DFT results

α-cristobalite SiO<sub>2</sub>(101) with OSiMe3 and OH coverages of 2.4 and 2.4 nm⁻², C atom (in C10H10Ni; bonded to H and 2 C, and to Si of the surface) of reacted NiCp2 (turned into C11H13Ni (with CH3 from the slab, on Si)), coverage 0.61 per nm² by HSE06 ΔSCF on r2SCAN+rVV10 geometries (remark: not checked against measurements; one of several forms of this termination; other products may be lower) -> C 1s chemical shift referenced to the carbon atom bonded to 4 H in the free CH<sub>4</sub> molecule -2.24 eV
monoclinic HfO<sub>2</sub>(001) hydroxylated to 7.6 bridged OH groups/nm², C atom (bonded to 3 H and C; 4.4 Å above the adsorbate-free surface's top heavy atom) of intact adsorbed acetylacetone (enol), coverage 0.95 per nm² by HSE06 ΔSCF on r2SCAN+rVV10 geometries (remark: not checked against measurements; at best metastable, as a reacted form is lower) -> C 1s binding energy shift relative to C bonded to 3 H and C in gas-phase Hacac (1.49 Å from its heavy neighbor) -0.22 eV